Compound	Symmetry	Theory	Remark	Result
Na2AgCl3	Immm	GGA-PBEsol	-	lowest optical phonon frequency at Γ (imaginary shown as negative) 53.97 cm^-1; direction-averaged optical dielectric constant 3.311; directionally averaged long-wavelength refractive index 1.819
Ag2HgGeS3Se	Cm	GGA-PBEsol	-	lowest optical phonon frequency at Γ (imaginary shown as negative) 21.40 cm^-1
ordered InAs0.2Sb0.8	I-4	GGA-PBEsol	-	lowest optical phonon frequency at Γ (imaginary shown as negative) 47.36 cm^-1
CrNi5	P4/mmm	MEAM (force field)	-	lowest optical phonon frequency at Γ (imaginary shown as negative) 106.5 cm^-1
HfPdIn	P-62m	GGA-PBEsol	-	lowest optical phonon frequency at Γ (imaginary shown as negative) 78.16 cm^-1
AgIn2SbTe2	Cmc21	GGA-PBEsol	-	lowest optical phonon frequency at Γ (imaginary shown as negative) 21.36 cm^-1
ordered Cd0.6Hg0.4S0.4Te0.6	Cm	PET-OMat-S (machine-learned potential)	-	lowest optical phonon frequency at Γ (imaginary shown as negative) 21.29 cm^-1
Ca3RhIn3Ge2	P-62m	MACE-MPA-0 (machine-learned potential)	-	lowest optical phonon frequency at Γ (imaginary shown as negative) 82.37 cm^-1
V5MnFe4	P4/mmm	SevenNet-0 (machine-learned potential)	-	lowest optical phonon frequency at Γ (imaginary shown as negative) 43.45 cm^-1
Na2HgF4	C2/m	SevenNet-0 (machine-learned potential)	-	lowest optical phonon frequency at Γ (imaginary shown as negative) 63.60 cm^-1
InBN2	I-42d	SevenNet-0+D3(BJ) (machine-learned potential)	-	lowest optical phonon frequency at Γ (imaginary shown as negative) 159.6 cm^-1
SrOs2O6	P-31m	GGA-PBEsol	-	lowest optical phonon frequency at Γ (imaginary shown as negative) 103.4 cm^-1
FrRb2Br3	P-3m1	PET-MAD-S 1.6 (machine-learned potential)	-	lowest optical phonon frequency at Γ (imaginary shown as negative) 27.15 cm^-1
MoNi2Si3	R3m	MACE-MPA-0 (machine-learned potential)	-	lowest optical phonon frequency at Γ (imaginary shown as negative) 114.1 cm^-1
Zr2FeSi2	C2/m	GGA-PBEsol	-	lowest optical phonon frequency at Γ (imaginary shown as negative) 131.3 cm^-1
Co4Ga3Ge	P4/mmm	PET-OMat-S (machine-learned potential)	-	lowest optical phonon frequency at Γ (imaginary shown as negative) 72.89 cm^-1
NiCuTe	F-43m	GGA-PBEsol	-	lowest optical phonon frequency at Γ (imaginary shown as negative) 127.9 cm^-1
BaScAs	P4/nmm	PET-MAD-S 1.6 (machine-learned potential)	-	lowest optical phonon frequency at Γ (imaginary shown as negative) 51.17 cm^-1
TiNiSi	P-62m	GGA-PBEsol	-	lowest optical phonon frequency at Γ (imaginary shown as negative) 138.8 cm^-1
Ca6PdBi2	P-62m	PET-OMat-S (machine-learned potential)	-	lowest optical phonon frequency at Γ (imaginary shown as negative) 50.54 cm^-1
TiGeTe6	C2/m	PET-OMat-S+D3(BJ) (machine-learned potential)	-	lowest optical phonon frequency at Γ (imaginary shown as negative) 23.14 cm^-1
MgPdGa	Pnma	MACE-MPA-0 (machine-learned potential)	doubtful: it relaxed to a cell whose proportions differ from the given one's by over 8%	lowest optical phonon frequency at Γ (imaginary shown as negative) 62.28 cm^-1
ordered In0.6Ga0.4Te0.6Se0.4	I4/mmm	GGA-PBEsol	-	lowest optical phonon frequency at Γ (imaginary shown as negative) 25.71 cm^-1
FeCo2Ni4	R3m	r2SCAN meta-GGA	-	lowest optical phonon frequency at Γ (imaginary shown as negative) 60.52 cm^-1
NbCr2Se6	C2/m	rVV10	-	lowest optical phonon frequency at Γ (imaginary shown as negative) 46.58 cm^-1
ordered In0.8Ga0.2As0.6Sb0.4	R3m	GGA-PBEsol	-	lowest optical phonon frequency at Γ (imaginary shown as negative) 25.92 cm^-1
SnPtS2Se2	C2/m	PET-OMat-S+D3(BJ) (machine-learned potential)	doubtful: it relaxed to a cell whose proportions differ from the given one's by over 8%	lowest optical phonon frequency at Γ (imaginary shown as negative) 32.71 cm^-1
Ca5Pd4Au	P4/mmm	GGA-PBEsol	-	lowest optical phonon frequency at Γ (imaginary shown as negative) 37.70 cm^-1
LaRhCuZn	R3m	GGA-PBEsol	-	lowest optical phonon frequency at Γ (imaginary shown as negative) 74.28 cm^-1
CuHgInTe3	Cm	GGA-PBEsol	-	lowest optical phonon frequency at Γ (imaginary shown as negative) 29.29 cm^-1
ordered Hg0.4Zn0.6Te	I-4m2	Stillinger-Weber (force field)	-	lowest optical phonon frequency at Γ (imaginary shown as negative) 34.70 cm^-1
MgSnAt4	C2/m	rVV10	-	lowest optical phonon frequency at Γ (imaginary shown as negative) 32.09 cm^-1